We ran SevenNet-l3i5 (machine-learned potential) on tetragonal Fe₂PtPd [P4/mmm, no. 123] (+2.4% biaxial strain in the (001) plane) and found that its volume is 14.3 Å3/atom.